First-principles data

We ran DFT-PBEsol on RbAgAu2Se2 (space group C2/m) and found that its average volume per atom is 29 Å³ per atom.
When Zn5S3TeSe (space group P1) is calculated with DFT-r2SCAN, the mean electronic dielectric constant ε∞ is 6.174 and the zero-frequency electronic refractive index (directional average) is 2.485.
We ran DFT-PBEsol on ordered Sn0.5Ge0.5 (space group Pmna) (+1% [010] uniaxial strain) and found that its lowest q = 0 optical phonon frequency ν_opt (minus sign if imaginary) is 33.27 cm⁻¹.
We ran DFT-PBEsol on CaGaAlS4 (space group P4/nbm) and found that its zero-frequency electronic refractive index (directional average) is 2.390 and its optical birefringence (extraordinary minus ordinary) is 0.225.
When CaTiNi2 (space group P4/mmm) is calculated with PBEsol+DMFT, the calculated band gap is 0.0 eV.
When La2SbSe (space group R-3m) is calculated with DFT-PBEsol (remark: without LO-TO splitting), the highest-frequency Γ mode without LO–TO splitting is 162 cm⁻¹.
We ran DFT-r2SCAN on Zn7Al (space group Fm-3m) and found that its formation enthalpy is 0.0 eV per atom.
When GaAl3N3As (space group Pm) (+1.6% [100] uniaxial strain) is calculated with DFT-HSE06, the strain-induced change in total energy is 2.702 meV atom⁻¹ and the uniaxial normal stress (compression negative) is 4.165 GPa.